crystal	symmetry	system	method	remark	specific surface energy [J/m^2]
Cu2PS4	I-42m	(100) surface, 13.3 Å film	PBEsol+D3(BJ)	doubtful: it includes the strain energy of another functional's geometry	0.7
Co2MoNi	#119	(100) surface plane, 7.1 Å film	EAM (force field)	-	2.0
Ag2AuIn	#156	(11-20) surface plane, 4.5 Å film	WC	doubtful: it includes the strain energy of another functional's geometry	1.0
BaSr4Zn	#123	(101) surface plane, 11.6 Å film	PET-OMAD-S (machine-learned potential)	-	0.4
Ti2WNi	P4/mmm	(110) surface, 8.8 Å film	HSE06	doubtful: it includes the strain energy of another functional's geometry	2.5
La2Pd6B	P-3m1	(0001) surface, 15.9 Å film	PBEsol	-	1.0
W4Mo	I4/m	(100) surface, 3.5 Å film	PET-OMAD-S (machine-learned potential)	-	3.7
Hf2Ru	#123	(110) surface plane, 6.8 Å film	LDA	doubtful: it includes the strain energy of another functional's geometry	2.4
Ni3TiZn2	#164	(10-10) surface plane, 7.1 Å film	MACE-MPA-0 (machine-learned potential)	-	1.8
GeHfTi	#189	(10-10) surface plane, 6.1 Å film	PET-OMat-S (machine-learned potential)	-	2.0
Pt5NiGe3	Amm2	(010) surface, 5.8 Å film	PBEsol	-	1.5
CLa3Sb	#194	(10-10) surface plane, 12.1 Å film	r²SCAN	-	0.6
GeTaV	#62	(010) surface plane, 6.8 Å film	HSE06	doubtful: it includes the strain energy of another functional's geometry	2.8
In5Ti2Zr	#139	(100) surface plane, 8.5 Å film	HSE06	doubtful: it includes the strain energy of another functional's geometry	1.3
ScHf4Zn5	P4/mmm	(110) surface, 6.9 Å film	PET-OMat-S (machine-learned potential)	-	1.5
Ni2Si4Ti3	#12	(001) surface plane, 20.4 Å film	r²SCAN	-	1.7